Calculated properties

La$_2$CN$_3$I (space group Cmmm) | r²SCAN | mean Bader charge (La): 1.95 e | mean Bader charge (C): 1.74 e | mean Bader charge (N): -1.65 e | mean Bader charge (I): -0.69 e
C$_5$H$_3$ClN$_6$Pd (space group C2/c) | r2SCAN+rVV10 | mean Bader basin volume (Pd): 19.1 Å³ | mean Bader basin volume (C): 8.5 Å³ | mean Bader basin volume (N): 12.1 Å³ | mean Bader basin volume (H): 5.8 Å³ | mean Bader basin volume (Cl): 30.6 Å³
Rb3LaDy2Te6 (space group C2/m) | r2SCAN+rVV10 | energy of formation: -1.68 eV per atom
Fe$_2$YSi$_2$ (space group I4/mmm) | r²SCAN | electrons per atom (filled shells, Y 4d): 2.3 | band centre from the Fermi level (filled shells, Y 4d): -2.84 eV | electrons per atom (filled shells, Fe 3d): 6.8 | band centre from the Fermi level (filled shells, Fe 3d): -2.76 eV | electrons per atom (filled shells, Si 3p): 3.2 | band centre from the Fermi level (filled shells, Si 3p): -3.46 eV
NpBi$_2$Na$_3$Se$_6$ (space group C2/m) | r2SCAN+rVV10 | mean electron mass: 0.68 electron masses
YPd5Sn (space group P4/mmm) | r²SCAN | permittivity at 633 nm (ε1): -0.21 | permittivity at 633 nm (ε2): 29
Li4Cr2(HPO4)3(PO4) (space group P1) | r2SCAN+U | nearest neighbours (H–O): 0.98 Å | nearest neighbours (P–O): 1.50 Å | nearest neighbours (Li–O): 1.86 Å | nearest neighbours (Cr–O): 1.96 Å
ZnNa$_4$O$_3$ (space group Cc) | r²SCAN | electron density of states mass: 0.39 m_e | effective density of conduction states at 300 K: 6e+18 per cm³ | distance to the next conduction band: 2.19 eV | hole mass: 8.7 m_e | hole density of states mass: 13 m_e | effective density of valence states at 300 K: 1.2e+21 per cm³
Pt$_2$CaSi (space group Pnma) | r²SCAN | energy of formation: -1.03 eV per atom
LaMnInSe3 (space group Pnma) | r2SCAN+rVV10 | mean electron mass: 2.40 electron masses
RbAcMnSe3 (space group P21/m) | r2SCAN+rVV10 | energy of formation: -1.67 eV per atom
LaAg2F6 (space group C2/m) | r²SCAN | site moments (Ag): 0.31 μB
ZrHSCl (space group R3m) | HSE06 | calculated least direct gap: 3.09 eV | calculated band gap with spin-orbit coupling: 2.94 eV
Zn$_3$Au$_4$Mn$_2$ (space group C2/m) | r²SCAN | states at the Fermi level: 0.38 per eV per atom
Ca4SbAsI2 (space group P2/m) | r2SCAN+rVV10 | volume: 32.3 Å³ per atom
In$_2$CuPt$_9$ (space group P4/mmm) | r²SCAN | nearest neighbours (Pt–Cu): 2.72 Å | nearest neighbours (Pt–Pt): 2.72 Å | nearest neighbours (Pt–In): 2.81 Å
SrBeO$_4$H$_4$ (space group I4$_1$/acd) | r²SCAN | density: 2.84 g/cm³
PuLaSr$_2$O$_6$ (space group P2$_1$/c) | r2SCAN+U | calculated band gap: 2.05 eV
CeSrLiS$_3$ (space group Pnma) | r²SCAN | quadrupole coupling size (Sr): 10.6 MHz | highest NQR line (Sr): 1.76 MHz
Mg2Ni2Al (space group C2/c) | r²SCAN | mean Bader basin volume (Mg): 6.2 Å³ | mean Bader basin volume (Ni): 25.7 Å³ | mean Bader basin volume (Al): 12.2 Å³
ScCuS$_2$ (space group Pnma) | r²SCAN | mean Bader basin volume (Cu): 12.8 Å³ | mean Bader basin volume (Sc): 10.2 Å³ | mean Bader basin volume (S): 24.9 Å³
Np(HPO3)2 (space group C2/m) | r2SCAN+rVV10 | mean Bader basin volume (Np): 16.9 Å³ | mean Bader basin volume (H): 9.9 Å³ | mean Bader basin volume (P): 3.7 Å³ | mean Bader basin volume (O): 17.3 Å³
ReNbSi (space group Ima2) | r²SCAN | states at the Fermi level: 0.43 per eV per atom
AlCu$_2$La (space group R$\bar{3}$m) | r²SCAN | volume: 19.8 Å³ per atom